r2SCAN+rVV10 gives the reaction C=C + NH3 → C(NH2)-CH of one molecule with one C=C bond in hydrogenated amorphous carbon (a-C:H) with 36% H (modelled as C96H54) (at one 1.32 Å bond picked as typical, with the attacked C bonded to 3 C, and the double bond's other C to 3 C at angles of 116° and 126° to the bond, in the product) (remark: the glass is a bond-switching model) a Bader charge of the attacked C of 0.36 e, a Bader charge of the double bond's other C of 0.02 e, a Bader charge of the molecule's N of -1.09 e and a Bader charge of the transferred H of 0.01 e.